Task: estimate the HSE06 ΔSCF on r2SCAN geometries result for a Na_Cu-Na_Cu pair in cuprite Cu₂O (charge 0, atom: O with 3 Cu at 1.83 to 1.86 Å and 2 Na at 2.20 to 2.41 Å, 1.8 Å from the defect) (remark: such values missed their lab check).
Answer: O 1s binding energy shift with respect to the pristine bulk -0.68 eV

Task: estimate the r2SCAN ΔSCF result for an O atom (neighbours Ga at 1.81 Å (which has 4 O), Ga at 1.84 Å (5 O), Zn at 2.06 Å (4 O); 3.53 Å from the defect) at an O vacancy (charge 0; the missing O was bonded to 2 Ga and 1 Zn; nearest metals Ga at 1.4 Å, Ga at 1.6 Å, Zn at 2.4 Å, Ga at 3.1 Å and Ga at 3.3 Å) in amorphous gallium zinc oxide with an atomic Ga:Zn ratio of 2:1 (remark: not checked against measurements; a learned potential made the glass).
Answer: O 1s BE shift vs. mean O BE of the defect-free film -0.49 eV

Task: estimate the PBEsol ΔSCF on HSE06 geometries result for an O atom (bonded to 4 La at 2.37 to 2.52 Å; 2.7 Å from the defect's centre; 3.1 Å into the amorphous La2O3 from the interface) at an O vacancy (charge +1; spin moment 1 μB; 3.5 Å into the amorphous La2O3 from the interface) in a stack of a-La₂O₃-coated a-HfO₂ (remark: atoms' shifts narrowly missed their lab check; one small model of the interface; the mean of any spin-split line).
Answer: O 1s BE shift vs. the same atom without the defect 0.06 eV

Q: What does HSE06 ΔSCF on r2SCAN geometries give for the O atom (of those within 4 Å) whose 1s level changes most at an O vacancy holding one H (charge +1) in amorphous phase of In-Ga-Zn-O with 4:1:1 cation stoichiometry (remark: not checked against measurements; a learned potential made the glass; without the cell's charged background, about 0.2 eV higher per unit of positive charge; some sites include a lasting rearrangement of the glass)?
A: The site-averaged O 1s CLS (21 sites, site BE minus mean O BE in the defect-free film) is 0.41 eV, the O 1s core-level binding energy shift relative to the O average in the defect-free film (minimum over 21 sites) is -0.47 eV, the O 1s chemical shift with respect to the average O 1s binding energy in the defect-free film, highest of 21 sites is 1.23 eV, the ΔEB(O 1s) averaged over the 4 sites with a first coordination shell of 2 In and 1 Ga, measured from the mean O value in the film without defects is 0.37 eV, the ΔEB(O 1s) relative to the O average in the defect-free film (mean of the 3 sites coordinated to 3 In) is 0.01 eV and the ΔEB(O 1s) averaged over the 3 sites with a first coordination shell of 3 In and 1 Zn, measured from the mean O value in the film without defects is 0.45 eV.

Task: estimate the HSE06 ΔSCF on r2SCAN geometries result for a F_O-K_Sn pair in alpha-SnO in P4/nmm (charge 0, atom: O with 3 Sn at 2.13 to 2.15 Å and 1 K at 2.59 Å, 2.6 Å from the defect) (remark: such values missed their lab check).
Answer: O 1s binding energy shift with respect to the pristine bulk -0.38 eV

Task: estimate the PBEsol ΔSCF on HSE06 geometries result for an O atom (bonded to 1 Si at 1.63 Å and 1 Hf at 1.96 Å with an angle of 128°; 4.2 Å from the defect's centre; 2.0 Å into the amorphous SiO2 from the SiO2/HfO2 interface nearest the channel's upper face) at a Si dangling bond (backed by two Si and one Ge) with added Cl (charge 0; 0.5 Å into the amorphous SiO2 from the Si0.75Ge0.25/SiO2 interface at the channel's upper face) in a stack of HfO₂/SiO₂ on (001) Si₀.₇₅Ge₀.₂₅ coherently strained to silicon (remark: atoms' shifts narrowly missed their lab check; one small model of the interface; the alloy is an ordered stand-in; a final state kept from drawing electrons into an empty level).
Answer: O 1s core-level shift (CLS) referenced to the mean binding energy within the a-SiO₂ on the channel's upper side in the absence of the defect -0.74 eV, O 1s shift, initial-state part, relative to the mean line inside the defect-free amorphous SiO₂ on the upper face of the channel -0.18 eV and final-state contribution to the O 1s core-level shift, referenced to the mean line in the defect-free amorphous SiO₂ on the channel's upper face -0.56 eV

Q: What does r2SCAN ΔSCF on HSE06 geometries give for an O atom (bonded to 1 H at 0.96 Å, 2 Zn at 1.96 to 2.07 Å and 1 In at 2.21 Å; bonded to the added H; 2.9 Å into the amorphous InGaZn4O7 from the interface) at Mg on Zn's site with added H (charge +1; 2.2 Å into the amorphous InGaZn4O7 from the interface) in a stack of a-Al₂O₃-coated a-InGaZn₄O₇ (remark: atoms' shifts narrowly missed their lab check; one small model of the interface)?
A: The O 1s BE shift vs. the same atom without the defect is 2.26 eV.

Q: What does HSE06 ΔSCF on r2SCAN geometries give for an O atom (neighbours Ga at 1.83 Å (which has 4 O), In at 2.12 Å (4 O), In at 2.13 Å (4 O); 2.69 Å from the defect) at an O vacancy (charge 0; the missing O was bonded to 3 In; nearest metals In at 1.4 Å, In at 2.1 Å, In at 2.2 Å, Ga at 3.1 Å and Zn at 3.3 Å) in amorphous phase of In-Ga-Zn-O with 2:3:1 cation stoichiometry (remark: not checked against measurements; a learned potential made the glass)?
A: The O 1s BE shift vs. mean O BE of the defect-free film is -0.11 eV.